Computed values

1. tetragonal CaIr2Si2 (space group P4/nmm, No. 129): DFT (r2SCAN) mean atoms-in-molecules (AIM) basin volume for Ca 12.4 Å³, mean atoms-in-molecules (AIM) basin volume for Ir 24.6 Å³, mean atoms-in-molecules (AIM) basin volume for Si 11.0 Å³
2. monoclinic Sc2Ga2Al3 (space group C2/m, No. 12): DFT (r2SCAN) mean atoms-in-molecules (AIM) basin volume for Sc 12.1 Å³, mean atoms-in-molecules (AIM) basin volume for Ga 24.9 Å³, mean atoms-in-molecules (AIM) basin volume for Al 16.9 Å³
3. monoclinic KGd2NbO6 (space group C2/m, No. 12): DFT (r2SCAN) mean atoms-in-molecules (AIM) basin volume for K 17.1 Å³, mean atoms-in-molecules (AIM) basin volume for Gd 14.6 Å³, mean atoms-in-molecules (AIM) basin volume for Nb 10.3 Å³, mean atoms-in-molecules (AIM) basin volume for O 14.5 Å³
4. rhombohedral La3Ir7Ga2 (space group R-3m, No. 166): DFT (r2SCAN) mean atoms-in-molecules (AIM) basin volume for La 19.2 Å³, mean atoms-in-molecules (AIM) basin volume for Ir 19.8 Å³, mean atoms-in-molecules (AIM) basin volume for Ga 12.0 Å³
5. Na3MnCr2Se6 (space group C2/m): DFT (r2SCAN) mean atoms-in-molecules (AIM) basin volume for Na 9.4 Å³, mean atoms-in-molecules (AIM) basin volume for Mn 11.4 Å³, mean atoms-in-molecules (AIM) basin volume for Cr 10.9 Å³, mean atoms-in-molecules (AIM) basin volume for Se 31.7 Å³
6. tetragonal FePt2Be (space group P4/mmm, No. 123): DFT (r2SCAN) mean atoms-in-molecules (AIM) basin volume for Fe 10.2 Å³, mean atoms-in-molecules (AIM) basin volume for Pt 19.2 Å³, mean atoms-in-molecules (AIM) basin volume for Be 1.9 Å³
7. Sr4BiSbN (space group Cmcm): r²SCAN+rVV10 mean atoms-in-molecules (AIM) basin volume for Sr 20.7 Å³, mean atoms-in-molecules (AIM) basin volume for Bi 59.1 Å³, mean atoms-in-molecules (AIM) basin volume for Sb 58.2 Å³, mean atoms-in-molecules (AIM) basin volume for N 19.9 Å³
8. Na2VO(P2O7) (space group P21/c): r²SCAN+U mean atoms-in-molecules (AIM) basin volume for Na 8.9 Å³, mean atoms-in-molecules (AIM) basin volume for V 7.3 Å³, mean atoms-in-molecules (AIM) basin volume for P 2.8 Å³, mean atoms-in-molecules (AIM) basin volume for O 15.8 Å³
9. monoclinic rubidium fluorosulfite (space group P21/m, No. 11): DFT (r2SCAN) mean atoms-in-molecules (AIM) basin volume for Rb 26.4 Å³, mean atoms-in-molecules (AIM) basin volume for S 13.1 Å³, mean atoms-in-molecules (AIM) basin volume for O 18.5 Å³, mean atoms-in-molecules (AIM) basin volume for F 16.6 Å³
10. orthorhombic NiIr3 (space group Cmmm, No. 65): DFT (r2SCAN) mean atoms-in-molecules (AIM) basin volume for Ni 9.8 Å³, mean atoms-in-molecules (AIM) basin volume for Ir 14.9 Å³
11. monoclinic C16H12MnN8 (space group C2/c, No. 15): r²SCAN+rVV10 mean atoms-in-molecules (AIM) basin volume for Mn 10.0 Å³, mean atoms-in-molecules (AIM) basin volume for C 9.9 Å³, mean atoms-in-molecules (AIM) basin volume for N 17.8 Å³, mean atoms-in-molecules (AIM) basin volume for H 6.4 Å³
12. monoclinic Ag7Te3S (space group Cm, No. 8): DFT (r2SCAN) mean atoms-in-molecules (AIM) basin volume for Ag 21.2 Å³, mean atoms-in-molecules (AIM) basin volume for Te 31.8 Å³, mean atoms-in-molecules (AIM) basin volume for S 23.1 Å³
13. orthorhombic RhGeO4 (space group Cmmm, No. 65): DFT (r2SCAN) mean atoms-in-molecules (AIM) basin volume for Rh 10.5 Å³, mean atoms-in-molecules (AIM) basin volume for Ge 6.3 Å³, mean atoms-in-molecules (AIM) basin volume for O 10.7 Å³
14. tetragonal ordered Ta1.8Nb0.2O5 (space group I-4, No. 82): DFT (r2SCAN) mean atoms-in-molecules (AIM) basin volume for Ta 9.4 Å³, mean atoms-in-molecules (AIM) basin volume for Nb 10.8 Å³, mean atoms-in-molecules (AIM) basin volume for O 15.0 Å³
15. hexagonal ordered Ba0.5Sr0.5Cu (space group P-6m2, No. 187): r²SCAN+rVV10 mean atoms-in-molecules (AIM) basin volume for Ba 40.5 Å³, mean atoms-in-molecules (AIM) basin volume for Sr 39.0 Å³, mean atoms-in-molecules (AIM) basin volume for Cu 25.5 Å³
16. monoclinic C2H4N2O2 (space group P21/c, No. 14): r²SCAN+rVV10 mean atoms-in-molecules (AIM) basin volume for C 9.4 Å³, mean atoms-in-molecules (AIM) basin volume for H 4.0 Å³, mean atoms-in-molecules (AIM) basin volume for O 15.2 Å³, mean atoms-in-molecules (AIM) basin volume for N 11.1 Å³
17. Cs6AuI2Br3 (space group C2/m): r²SCAN+rVV10 mean atoms-in-molecules (AIM) basin volume for Cs 41.4 Å³, mean atoms-in-molecules (AIM) basin volume for Au 54.2 Å³, mean atoms-in-molecules (AIM) basin volume for I 62.1 Å³, mean atoms-in-molecules (AIM) basin volume for Br 49.1 Å³
18. cubic KIrCl6 (space group F-43m, No. 216): r²SCAN+rVV10 mean atoms-in-molecules (AIM) basin volume for K 20.6 Å³, mean atoms-in-molecules (AIM) basin volume for Ir 13.4 Å³, mean atoms-in-molecules (AIM) basin volume for Cl 28.6 Å³
19. orthorhombic LiCuPu2O8 (space group Cmmm, No. 65): r²SCAN+U mean atoms-in-molecules (AIM) basin volume for Li 3.1 Å³, mean atoms-in-molecules (AIM) basin volume for Cu 9.2 Å³, mean atoms-in-molecules (AIM) basin volume for Pu 13.7 Å³, mean atoms-in-molecules (AIM) basin volume for O 12.9 Å³
20. monoclinic Sr5Ga4 (space group C2/m, No. 12): DFT (r2SCAN) mean atoms-in-molecules (AIM) basin volume for Sr 24.3 Å³, mean atoms-in-molecules (AIM) basin volume for Ga 43.2 Å³
21. orthorhombic PdCu3Al2 (space group Fddd, No. 70): DFT (r2SCAN) mean atoms-in-molecules (AIM) basin volume for Pd 21.1 Å³, mean atoms-in-molecules (AIM) basin volume for Cu 13.8 Å³, mean atoms-in-molecules (AIM) basin volume for Al 7.4 Å³
22. K3CeY3Se8 (space group R-3m): r²SCAN+rVV10 mean atoms-in-molecules (AIM) basin volume for K 21.8 Å³, mean atoms-in-molecules (AIM) basin volume for Ce 19.4 Å³, mean atoms-in-molecules (AIM) basin volume for Y 15.3 Å³, mean atoms-in-molecules (AIM) basin volume for Se 39.9 Å³
23. CsRb2MoF6 (space group P21/c): r²SCAN+U mean atoms-in-molecules (AIM) basin volume for Cs 35.7 Å³, mean atoms-in-molecules (AIM) basin volume for Rb 26.9 Å³, mean atoms-in-molecules (AIM) basin volume for Mo 13.0 Å³, mean atoms-in-molecules (AIM) basin volume for F 17.3 Å³
24. triclinic C18H32CdN6O6S2 (space group P-1, No. 2): r²SCAN+rVV10 mean atoms-in-molecules (AIM) basin volume for N 12.9 Å³, mean atoms-in-molecules (AIM) basin volume for H 5.4 Å³, mean atoms-in-molecules (AIM) basin volume for Cd 16.3 Å³, mean atoms-in-molecules (AIM) basin volume for C 9.4 Å³, mean atoms-in-molecules (AIM) basin volume for O 16.6 Å³, mean atoms-in-molecules (AIM) basin volume for S 4.9 Å³
25. tetragonal LaAuZn3 (space group I4mm, No. 107): DFT (r2SCAN) mean atoms-in-molecules (AIM) basin volume for La 22.7 Å³, mean atoms-in-molecules (AIM) basin volume for Au 26.4 Å³, mean atoms-in-molecules (AIM) basin volume for Zn 17.1 Å³
26. tetragonal IrGa3 (space group P42/mnm, No. 136): DFT (r2SCAN) mean atoms-in-molecules (AIM) basin volume for Ir 21.3 Å³, mean atoms-in-molecules (AIM) basin volume for Ga 16.3 Å³
27. triclinic CaCuP2O7 (space group P-1, No. 2): r²SCAN+U mean atoms-in-molecules (AIM) basin volume for Ca 12.0 Å³, mean atoms-in-molecules (AIM) basin volume for Cu 10.2 Å³, mean atoms-in-molecules (AIM) basin volume for P 2.8 Å³, mean atoms-in-molecules (AIM) basin volume for O 14.2 Å³
28. MgSnGe2O6 (space group C2/c): DFT (r2SCAN) mean atoms-in-molecules (AIM) basin volume for Mg 5.2 Å³, mean atoms-in-molecules (AIM) basin volume for Sn 22.2 Å³, mean atoms-in-molecules (AIM) basin volume for Ge 8.1 Å³, mean atoms-in-molecules (AIM) basin volume for O 16.5 Å³
29. cubic Cs2AgLuCl6 (space group Fm-3m, No. 225): r²SCAN+rVV10 mean atoms-in-molecules (AIM) basin volume for Cs 37.6 Å³, mean atoms-in-molecules (AIM) basin volume for Ag 18.5 Å³, mean atoms-in-molecules (AIM) basin volume for Lu 13.0 Å³, mean atoms-in-molecules (AIM) basin volume for Cl 30.9 Å³
30. tetragonal La5Sc4Ge4 (space group I4/m, No. 87): DFT (r2SCAN) mean atoms-in-molecules (AIM) basin volume for La 27.9 Å³, mean atoms-in-molecules (AIM) basin volume for Sc 16.7 Å³, mean atoms-in-molecules (AIM) basin volume for Ge 35.3 Å³
31. orthorhombic CoPt(NH3)4(C2O4)2·4H2O (space group I222, No. 23): r²SCAN+U+rVV10 mean atoms-in-molecules (AIM) basin volume for N 14.8 Å³, mean atoms-in-molecules (AIM) basin volume for H 2.5 Å³, mean atoms-in-molecules (AIM) basin volume for Co 9.2 Å³, mean atoms-in-molecules (AIM) basin volume for Pt 24.4 Å³, mean atoms-in-molecules (AIM) basin volume for C 5.4 Å³, mean atoms-in-molecules (AIM) basin volume for O 17.4 Å³
32. orthorhombic Ba2MnThSe5 (space group Cmc21, No. 36): r²SCAN+rVV10 mean atoms-in-molecules (AIM) basin volume for Ba 27.2 Å³, mean atoms-in-molecules (AIM) basin volume for Mn 14.8 Å³, mean atoms-in-molecules (AIM) basin volume for Th 22.0 Å³, mean atoms-in-molecules (AIM) basin volume for Se 35.8 Å³